First-principles data

* ordered CaZnS1.5Se0.5 (P3m1): r2SCAN theoretical smallest direct gap 2.016 eV
* ordered W0.5Mo0.5Te2 (Cm), nanosheet, 1 layer: HSEsol theoretical smallest direct gap 1.459 eV
* β-quartz-type beryllium fluoride, (10-11) surface, 13.3 Å film: PBE theoretical smallest direct gap 5.690 eV
* ordered HfS1.25Se0.75 (Cm), nanosheet, 1 layer: HSE06@PBE theoretical smallest direct gap 1.840 eV
* Ge6Si (C2/m), (100) surface, 16.3 Å film, hydrogen-capped: PBE0@PBE theoretical smallest direct gap 2.074 eV
* WNbS4 (Pm), nanosheet, 1 layer: PBE+D3(BJ) (remark: doubtful: the gap is so narrow that the bands may be crossed or inverted) theoretical smallest direct gap 0.178 eV
* silicon carbide (R3m): revPBE theoretical smallest direct gap 2.006 eV; vs experiment: SiC (cubic, F-43m): smallest direct gap 6.0 eV (300 K)
* bismuth telluride (R-3m), nanosheet, 3 layers: LDA theoretical smallest direct gap 0.452 eV; vs experiment: bulk Bi2Te3 (R-3m): smallest direct gap 0.18 eV